When Al (space group Fm-3m, no. 225) (sheared along [11-2] on (111), cell otherwise free to relax) is calculated with DFT (r2SCAN) (remark: past the first instability in r2SCAN), the distance between the Al-Al neighbours that the load stretches most (at 17.5% shear strain) is 3.105 Å, the distance between the Al-Al neighbours that the load stretches most (at 19% shear strain) is 3.133 Å, the distance between the Al-Al neighbours that the load stretches most (at 21% shear strain) is 3.172 Å and the distance between the Al-Al neighbours that the load stretches most (at 24.5% shear strain) is 3.238 Å.